DFT results

[r²SCAN] cubic SrTiO3 (Pm-3m): volumetric mass density = 5.11 g/cm3, decomposition energy (negative if stable) = -46 meV per atom, energy of cohesion = 6.45 eV/atom; vs experimental value: density = 5.13 g/cm³ (specific gravity)
[r2SCAN+rVV10 with HSE06 band edges] PtSSe on Mo0.25W0.75Te2 (remark: this method failed a lab check: barrier for holes): band offset VBM(Mo0.25W0.75Te2) − VBM(PtSSe) = 1.15 eV
[r²SCAN] Au–Ir bimetal interface: interfacial energy γ = 1.03 J/m^2, interfacial work of separation = 2.36 J/m^2
[r2SCAN+rVV10] P4mm PbTiO3(100) on Pm-3m RbGeI3(110): work of separation per unit area = 0.227 J/m^2, shortest interatomic distance across the interface = 3.04 Å, interfacial dipole shift = 0.277 eV
[r2SCAN+rVV10 with HSE06 band edges] orthorhombic HfGeTe4 (010) covered by cubic LaRh2 (110) (remark: this method failed a lab check: a barrier's change between two metals on one substrate): n-SBH = 0.238 eV, p-SBH = 0.414 eV
[r2SCAN+rVV10] tetragonal La2Pd2O5 (100) with a cubic Pt (100) overlayer, lattice match 2 (remark: this method failed a lab check: work of separation): work of separation per unit area = 1.58 J/m^2
[r2SCAN+rVV10] tetragonal CaO2 (001) with a hexagonal TaSi2 (10-10) overlayer (remark: this method failed a lab check: work of separation): work of separation per unit area = 6.67 J/m^2
[r2SCAN+rVV10] cubic BaS (100) with a cubic NbRuSb (100) overlayer: work of separation per unit area = 1.35 J/m^2, shortest interatomic distance across the interface = 2.62 Å, interfacial dipole shift = 2.10 eV
[r2SCAN+rVV10 with HSE06 band edges] Im-3m Ta(110) on Fd-3m Ge(110) (remark: this method failed a lab check: a barrier's change between two metals on one substrate): n-SBH = 0.558 eV, p-SBH = 0.113 eV; vs experimental value: Ta on Ge: Schottky barrier for electrons = 0.552 eV (n-type, sputtered, no nitrogen)
[r2SCAN+rVV10 with HSE06 band edges] monoclinic Lu2WO6 (101) covered by orthorhombic HfSi2 (010) (remark: this method failed a lab check: a barrier's change between two metals on one substrate): n-SBH = 0.437 eV, p-SBH = 4.30 eV
[r2SCAN+rVV10] orthorhombic AlInN2 (100) [wurtzite (11-20)] with a hexagonal V2AlC (0001) overlayer: shortest interatomic distance across the interface = 1.87 Å, interfacial dipole shift = 1.66 eV
[r2SCAN+rVV10] Sn(100) on Mo2N(001) (anti-anatase structure): interface separation energy = 2.04 J/m^2, work of adhesion (limited to the metal's work of cohesion) = 1.19 J/m^2, wetting angle = 0 deg, interlayer distance at the interface = 2.46 Å
[HSE06+SOC] GaN/In0.25Al0.75N on GaN(10−10) (remark: this method failed a lab check: barrier for holes): band offset VBM(GaN) − VBM(In0.25Al0.75N) = 0.287 eV
[r2SCAN+rVV10 with HSE06 band edges] cubic AlAs (110) covered by cubic Ag (110) (remark: this method failed a lab check: a barrier's change between two metals on one substrate): n-SBH = 0.993 eV, p-SBH = 0.987 eV
[r2SCAN+rVV10] R-3m Bi2Se3(0001) on F-43m AlAs(111)A: work of separation per unit area = 0.664 J/m^2, shortest interatomic distance across the interface = 2.37 Å, interfacial dipole shift = 0.150 eV
[r2SCAN+rVV10] cubic NaCl (100) with a tetragonal LaSF (001) overlayer: work of separation per unit area = 0.638 J/m^2, shortest interatomic distance across the interface = 2.68 Å, interfacial dipole shift = 1.40 eV
[r2SCAN with HSE06 band edges] NbB2 on a GaP (110) substrate (remark: this method failed a lab check: a barrier's change between two contacts on one III–V crystal; this method failed a lab check: a barrier's change between two nitrides or other such compounds on Si or Ge): n-SBH = 1.16 eV, p-SBH = 1.07 eV
[r2SCAN+rVV10] cubic LiCl (100) with a trigonal Rb2PtC2 (10-10) overlayer: work of separation per unit area = 0.165 J/m^2, shortest interatomic distance across the interface = 3.28 Å, interfacial dipole shift = -0.486 eV
[r²SCAN] TaW (Fd-3m): volumetric mass density = 18.07 g/cm3, decomposition energy (negative if stable) = 39 meV per atom, energy of cohesion = 8.03 eV/atom, density of states at the Fermi level = 0.73 per eV per atom
[r2SCAN+rVV10 with HSE06 band edges] InOCl on GeI2: band offset CBM(InOCl) − CBM(GeI2) = -0.890 eV
[HSE06+SOC] AlSb/GaSb0.8125As0.1875 heterojunction (substrate: InAs(001)): band offset CBM(GaAs0.1875Sb0.8125) − CBM(AlSb) = -0.618 eV, band offset VBM(AlSb) − VBM(GaAs0.1875Sb0.8125) = -0.380 eV, calculated energy gap of AlSb = 1.42 eV, calculated energy gap of GaSb0.8125As0.1875 = 0.422 eV
[r2SCAN+rVV10] Fm-3m ZrB12(100) on P-3m1 BaMg2P2(0001): shortest interatomic distance across the interface = 1.96 Å, interfacial dipole shift = 2.05 eV
[r2SCAN+rVV10] SiC (110) [F-43m] with a cubic TiN (100) overlayer (remark: this method failed a lab check: work of separation): work of separation per unit area = 2.47 J/m^2
[r²SCAN] CaPbF4 (P4/mmm): lattice mismatch strain on Si(001) (best symmetry-preserving match) = 3.5 %, smallest commensurate supercell area on Si(001) with at most 2% strain = 148 Å², misfit strain ε on Si(001) (optimal simple match with symmetry preserved) = 3.5 %, in-plane strain for the best simple epitaxial match to the silicon (001) substrate = 3.5 %